With SCAN, we obtain for MgSnO3 (Cmcm) (remark: doubtful: it includes the strain energy of another functional's geometry) a formation energy from the elements of -2.2 eV atom⁻¹.
Calculations on LaPd2SbAs (P4/nmm) with r2SCAN+SOC (remark: doubtful: it includes the strain energy of another functional's geometry) yield a formation energy from the elements of -1.0 eV atom⁻¹.
Calculations on La2S3 (dilanthanum trisulfide) (P21/m) with PBEsol+D3(BJ) (remark: doubtful: it includes the strain energy of another functional's geometry) yield a formation energy from the elements of -2.3 eV atom⁻¹. Measurements on La2S3 (phase not stated) find a formation enthalpy of -1284 kJ/mol (298 K).
Calculations on β-molybdenum digermanide with PET-MAD-S 1.6 (machine-learned potential) yield a formation energy from the elements of -0.1 eV atom⁻¹.
Calculations on Ni2ZrTi (P-1) (superlattice with 4/4 periodicity) with optB88-vdW (remark: doubtful: it includes the strain energy of another functional's geometry) yield a formation energy from the elements of -0.4 eV atom⁻¹.
With PET-OMat-S (machine-learned potential), we obtain for Mn4BC (P4/mcc) (superlattice with 1/1 periodicity) a formation energy from the elements of -0.2 eV atom⁻¹.
With HSE06, we obtain for CdInSbSe (R3m) (remark: doubtful: it includes the strain energy of another functional's geometry) a formation energy from the elements of -0.5 eV atom⁻¹.
With PBEsol, we obtain for LaPtCuZn2 (P4/nmm) a formation energy from the elements of -0.5 eV atom⁻¹.